Calculated properties

We ran HSE06+D3 on CaOBr in #12 and found that its min. optical phonon freq. at Γ (imag. as negative) is 62.53 cm-1. We ran GGA-PBEsol on Pb₂SnSTe₂ in #156 (pressure: 3 GPa) (remark: without LO-TO splitting) and found that its top zone-centre optical mode is 189 cm-1. When Ni₆Te₃Se in #146 is calculated with MACE-MPA-0 (machine-learned potential), the VRH shear modulus G is 36.35 GPa, the E_VRH is 95.39 GPa, the elastic tensor component C11 is 139.0 GPa, the elastic tensor component C12 is 70.43 GPa, the elastic tensor component C13 is 50.05 GPa and the elastic tensor component C33 is 143.6 GPa. When KRhTe₂ in #164 is calculated with r2SCAN+rVV10 (remark: doubtful: it includes the strain energy of another functional's geometry), the ΔEf is -0.74 eV per atom.